Computed values

GGA-PBEsol gives a substitutional La atom in diamond (carbon) (net charge -1 e) (remark: from a small supercell, whose images affect the defect strongly) a separation between the lanthanum atom and each of its 4 nearest carbon atoms of 2.04 Å and a La–C stretching force constant for the 4 nearest C neighbors of 22.3 eV/Å².